Simulation summary

* NaLiGeF6 (#149): AK13 me* 1.78 m_e
* GaAlSb2 (#160), (0001) plane strained biaxially by -1.2%: DFT (r2SCAN) mean atomic volume 28.7 Å3/atom
* CdZn3Te4 (#215): DFT (r2SCAN) frequency of the lowest Γ-point optical mode (negative values denote imaginary frequencies) 46.26 cm⁻¹
* Ag2ZnGeS4 (#121): DFT-PBEsol mean atomic volume 20.9 Å3/atom
* TiPtHg (#129), [100]–[001] shear strain: +3.6%: MACE-MPA-0 (machine-learned potential) frequency of the lowest Γ-point optical mode (negative values denote imaginary frequencies) 37.31 cm⁻¹
* ScZr3N4 (#65): OFR2 mean atomic volume 11.8 Å3/atom
* Ca3Al2S6 (#146): DFT-PBEsol static k value 8.8
* CsHF (#12), at 4.5 GPa: HSE06+BSE Eb^exc of the direct-exciton ground state 1.051 eV, n at 589 nm including e–h interaction 1.675
* ThCr2Si2-type SrCo2Si2, (001) plane strained biaxially by +0.5%: r²SCAN+rVV10 mean density of states in a window of roughly ±0.2 eV centred on EF 0.365 states/eV per atom, E_strain 0.577 meV per atom, average in-plane stress (tensile positive) 1.110 GPa
* Tl2In2BrCl5 (P1): DFT-PBEsol compression modulus 18 GPa
* Zr5In3 (#65): PET-OMat-S (machine-learned potential) mean atomic volume 22.5 Å3/atom
* CsRb3Te2 (P-4m2): vdW-DF formation energy from the elements -1.24 eV/atom
* Rb2KTeH (#123): DFT (r2SCAN) mean atomic volume 33.8 Å3/atom
* LiLu2RuO6 (#14): SevenNet-l3i5 (machine-learned potential) (remark: without LO-TO splitting) highest phonon wavenumber at q = 0 (without LO–TO splitting) 657 cm⁻¹
* HfTaNbMo3 (Cmm2): PET-MAD-S 1.6 (machine-learned potential) (remark: without LO-TO splitting) highest phonon wavenumber at q = 0 (without LO–TO splitting) 187 cm⁻¹
* BaCdB2O5 (C2): DFT (r2SCAN) mean atomic volume 13.8 Å3/atom